Simulation summary

Task: estimate the Boltzmann equation in r2SCAN result for monoclinic Zn3Cs2F8 (space group C2/m).
Answer: mean width of the phonons, as a share of their frequency, at 300 K by the Boltzmann equation in r2SCAN 9.28 %

Q: What does Boltzmann equation in r2SCAN+rVV10 give for orthorhombic Hg3TeS2 (space group Fdd2)?
A: The mean width of the phonons, as a share of their frequency, at 300 K by the Boltzmann equation in r2SCAN is 19.05 %.